Calculated properties

[r²SCAN] WCo3(100) slab (No. 59), 8.1 Å film: E_surf = 2.8 J m-2
[LDA] CsTaP2O8 (No. 12), N_O (site 2 of 3), 1 in 24: net spin magnetic moment per cell = 1 μB, largest local magnetic moment (spin contribution) = 0.833 μB